Computed values

Task: estimate the r2SCAN+U result for a (010)-oriented surface of fenaksite (FeKNaO10Si4) (top layer O (out of 3 O), then Si, 2 O (out of 3 O) and KO2).
Answer: perpendicular relaxation of the outermost oxygen atoms away from the slab's central plane -0.03 Å

Task: estimate the r2SCAN result for IrO4Ru (010) (Cmmm) (top layer O, then RuIrO2).
Answer: perpendicular relaxation of the outermost oxygen atoms away from the slab's central plane 0.02 Å

Task: estimate the r2SCAN+rVV10 result for F9MoOSb (10-1) (P2_1/c) (top layer O, then F, F (out of SbF2), Mo, 2 F, F, F, F, F, O, SbF (out of SbF2), F, SbF2 and Mo).
Answer: perpendicular relaxation of the outermost oxygen atoms away from the slab's central plane -0.09 Å

Task: estimate the r2SCAN+rVV10 result for the (001) surface of SrPdSb2 (Cmcm) (ending in SrPdSb2 over SrPdSb2).
Answer: perpendicular relaxation of the outermost strontium atoms away from the slab's central plane -0.25 Å and perpendicular relaxation of the outermost palladium atoms away from the slab's central plane -0.35 Å

Task: estimate the r2SCAN result for As3Ca2Mg2 (100) (C2/m) (top layer Ca, then As).
Answer: perpendicular relaxation of the outermost calcium atoms away from the slab's central plane -0.38 Å

Q: What does r2SCAN give for beta-lithium gallate (100) (top layer LiGaO2, then LiGaO2)?
A: The perpendicular relaxation of the outermost oxygen atoms away from the slab's central plane is -0.05 Å, the perpendicular relaxation of the outermost gallium atoms away from the slab's central plane is -0.38 Å and the perpendicular relaxation of the outermost lithium atoms away from the slab's central plane is -0.07 Å.

Q: What does r2SCAN give for the (010) surface of BaSr4O5 (C2/m) (ending in BaSr4O5 over BaSr4O5)?
A: The perpendicular relaxation of the outermost strontium atoms away from the slab's central plane is -0.15 Å and the perpendicular relaxation of the outermost barium atoms away from the slab's central plane is 0.08 Å.

Q: What does r2SCAN give for a (112)-oriented surface of yttrium nickel borocarbide (YNi2B2C) (I4/mmm) (top layer B, then YNi2C)?
A: The perpendicular relaxation of the outermost boron atoms away from the slab's central plane is -0.19 Å.

Q: What does r2SCAN+rVV10 give for Ca2MgSb2 (010) (Cmc2_1) (top layer Ca, then Sb)?
A: The perpendicular relaxation of the outermost calcium atoms away from the slab's central plane is -0.29 Å.

Q: What does r2SCAN+rVV10 give for mixed-valence perovskite AuCsI3 (101) (top layer a half layer of Au, then I)?
A: The perpendicular relaxation of the outermost gold atoms away from the slab's central plane is -1.38 Å.

Q: What does r2SCAN give for the (101) surface of strontianite (SrCO3) (Pnma) (ending in 2 O over SrC)?
A: The perpendicular relaxation of the outermost oxygen atoms away from the slab's central plane is -0.09 Å.

Q: What does r2SCAN give for the (111) surface of La3AlC (Pm-3m) (ending in half a plane of C over La3Al)?
A: The perpendicular relaxation of the outermost carbon atoms away from the slab's central plane is -2.76 Å.

Q: What does r2SCAN give for CaInPd (100) (Pnma) (top layer Ca, then In)?
A: The perpendicular relaxation of the outermost calcium atoms away from the slab's central plane is -0.20 Å.

Q: What does r2SCAN give for GaNO2Zn2 (010) (Cmc2_1) (top layer GaNO2Zn2, then GaNO2Zn2)?
A: The perpendicular relaxation of the outermost oxygen atoms away from the slab's central plane is -0.06 Å, the perpendicular relaxation of the outermost zinc atoms away from the slab's central plane is -0.29 Å, the perpendicular relaxation of the outermost nitrogen atoms away from the slab's central plane is 0.12 Å and the perpendicular relaxation of the outermost gallium atoms away from the slab's central plane is -0.34 Å.

Q: What does r2SCAN give for a (110)-oriented surface of rutile (titanium dioxide) (top layer O, then Ti2O2)?
A: The perpendicular relaxation of the outermost oxygen atoms away from the slab's central plane is 0.05 Å.

Task: estimate the r2SCAN+rVV10 result for C2H6N4O4PRb (010) (Fdd2) (top layer H (out of NH), then NH (out of NH2), CO, O, H (out of NH2), NH, RbP, N (out of NH) and NH2).
Answer: perpendicular relaxation of the outermost hydrogen atoms away from the slab's central plane 0.00 Å

Q: What does r2SCAN+rVV10 give for H4NaO8PS (10-1) (P2_1) (top layer NaHO, then O)?
A: The perpendicular relaxation of the outermost sodium atoms away from the slab's central plane is -0.34 Å, the perpendicular relaxation of the outermost oxygen atoms away from the slab's central plane is -0.03 Å and the perpendicular relaxation of the outermost hydrogen atoms away from the slab's central plane is -1.12 Å.

Task: estimate the r2SCAN result for the (111) surface of MnPt2Cu (P4/mmm) (ending in MnPt2Cu over MnPt2Cu).
Answer: perpendicular relaxation of the outermost manganese atoms away from the slab's central plane 0.05 Å, perpendicular relaxation of the outermost platinum atoms away from the slab's central plane -0.05 Å and perpendicular relaxation of the outermost copper atoms away from the slab's central plane -0.03 Å

Task: estimate the r2SCAN result for AlCa2Pt2 (001) (C2/c) (top layer a half layer of Al, then Ca).
Answer: perpendicular relaxation of the outermost aluminum atoms away from the slab's central plane -0.19 Å

Task: estimate the r2SCAN result for a (100)-oriented surface of iridarsenite (iridium diarsenide) (P2_1/c) (top layer As, then Ir).
Answer: perpendicular relaxation of the outermost arsenic atoms away from the slab's central plane -0.14 Å

Task: estimate the r2SCAN result for CGeMn3 (101) (I4/mcm) (top layer a half layer of C, then Mn).
Answer: perpendicular relaxation of the outermost carbon atoms away from the slab's central plane -0.26 Å

Task: estimate the r2SCAN result for the (10-1) surface of Ti4CN3 (P2/c) (ending in Ti4CN3 over Ti4CN3).
Answer: perpendicular relaxation of the outermost nitrogen atoms away from the slab's central plane 0.01 Å and perpendicular relaxation of the outermost carbon atoms away from the slab's central plane 0.08 Å

Task: estimate the r2SCAN result for Bi2ILaO4 (001) (P4/mmm) (top layer a half layer of I, then Bi).
Answer: perpendicular relaxation of the outermost iodine atoms away from the slab's central plane -0.18 Å

Task: estimate the r2SCAN result for Ag3AlCa3 (20-1) (C2/m) (top layer Ca, then Ca and Ag).
Answer: perpendicular relaxation of the outermost calcium atoms away from the slab's central plane -0.01 Å